Calculated properties

compound; system; functional; remark; result
Fe-doped wurtzite AlN with Fe on 25% of cation sites; stress-free, one quasi-random Al36Fe12N48 cell, single domain; r2SCAN+rVV10; "the gap is narrow, which makes responses unsure; an electronic state is unsure"; "clamped-ion piezoelectric constant e33 -0.70 C/m²; internal-strain part of the piezoelectric constant e33 2.07 C/m²; clamped-ion elastic constant C33 437 GPa"
polar Pca2₁ phase of ZrO2 with 12.5 cat.% Ga and compensating vacancies on 3.12% of O sites; (111) film at 0% biaxial strain, one quasi-random Zr28Ga4O62 cell, single domain, axis 1 the long one and 3 along the polarization as counted from fluorite; r2SCAN+rVV10; the polar phase is strongly distorted; "clamped-ion piezoelectric constant e33 0.43 C/m²; internal-strain part of the piezoelectric constant e33 -1.42 C/m²; clamped-ion elastic constant C33 427 GPa"
Sr-Sn co-doped wurtzite GaN with 16.7% Sr and 16.7% Sn on the cation sites; stress-free, one quasi-random Ga32Sr8Sn8N48 cell, single domain; r2SCAN+rVV10; "the gap is narrow, which makes responses unsure; linear only in small strains; functionals disagree widely"; "clamped-ion piezoelectric constant e33 -0.75 C/m²; internal-strain part of the piezoelectric constant e33 1.07 C/m²"
polar orthorhombic (Pca21) HfO2 with Ba on 6.25% of the cation sites and Ta on 12.5% of the cation sites; stress-free, one quasi-random Hf26Ta4Ba2O64 cell, single domain, axis 1 the long one and 3 along the polarization as counted from fluorite; r2SCAN+rVV10; -; "clamped-ion piezoelectric constant e33 0.60 C/m²; internal-strain part of the piezoelectric constant e33 -2.02 C/m²; clamped-ion elastic constant C33 432 GPa"
polar Pca2₁ phase of HfO2 with 3.12 cat.% Mg and 6.25 cat.% Ta; stress-free, one quasi-random Hf29Ta2MgO64 cell, single domain, axis 1 the long one and 3 along the polarization as counted from fluorite; r2SCAN+rVV10; -; "clamped-ion piezoelectric constant e33 0.61 C/m²; internal-strain part of the piezoelectric constant e33 -2.02 C/m²; clamped-ion elastic constant C33 456 GPa"
La–Y co-doped polar o-phase Hf0.5Zr0.5O2 (Pca2_1) with La on 6.25% and Y on 6.25% of cation sites, compensated by vacancies on 3.12% of O sites; stress-free, one quasi-random Hf14Zr14La2Y2O62 cell, single domain, axis 1 the long one and 3 along the polarization as counted from fluorite; r2SCAN+rVV10; -; "clamped-ion piezoelectric constant e33 0.49 C/m²; internal-strain part of the piezoelectric constant e33 -1.48 C/m²; clamped-ion elastic constant C33 414 GPa"
polar Pca2₁ phase of ZrO2 with 12.5 cat.% Ho and compensating vacancies on 3.12% of O sites; stress-free, one quasi-random Zr28Ho4O62 cell, single domain, axis 1 the long one and 3 along the polarization as counted from fluorite; r2SCAN+rVV10; a more distorted form of the stress-free polar phase is lower; "clamped-ion piezoelectric constant e33 0.55 C/m²; internal-strain part of the piezoelectric constant e33 -1.62 C/m²; clamped-ion elastic constant C33 413 GPa"
polar Pca2₁ phase of ZrO2 with 6.25 cat.% Ba and 12.5 cat.% Ta; stress-free, one quasi-random Zr26Ta4Ba2O64 cell, single domain, axis 1 the long one and 3 along the polarization as counted from fluorite; r2SCAN+rVV10; -; "clamped-ion piezoelectric constant e33 0.63 C/m²; internal-strain part of the piezoelectric constant e33 -2.25 C/m²; clamped-ion elastic constant C33 406 GPa"